Calculated properties

DFT-r2SCAN predicts that Co$_{5}$Fe$_{11}$ [#123] has a largest local moment of 2.92 Bohr magnetons, a magnetic polarization J of 2.47 T and an absolute value of the spin polarization at E$_{F}$ of 33 %.
DFT-r2SCAN predicts that In$_{2}$Ir$_{3}$Zr$_{2}$ [#166] has a net spin moment of 0.00 μ_B/atom.
DFT-r2SCAN gives the (11$\bar{2}$) Cu$_{5}$GeO$_{4}$ surface [#14] (remark: perhaps lowered by a distortion) a γ$_{surf}$ of 0.57 J m⁻².
RPA, on RPBE's structures predicts that the (112) Ga$_{3}$Zr surface [#139] has a RPA adsorption energy of CO of -1.02 eV.
DFT-PBEsol gives the (110) SnNi$_{4}$Zr surface [#216] (no spin) a γ$_{surf}$ of 1.92 J m⁻².
DFT-r2SCAN predicts that In$_{5}$AuRh$_{6}$ [#65] has a cell volume per atom of 16.3 A^3/atom.
DFT-r2SCAN gives Ti$_{5}$HfC$_{3}$ [#12] a heat of formation of -0.74 eV atom⁻¹.
DFT-HSE06 gives Ga$_{5}$P$_{3}$Te$_{3}$ [#25] a cell volume per atom of 24.9 A^3/atom.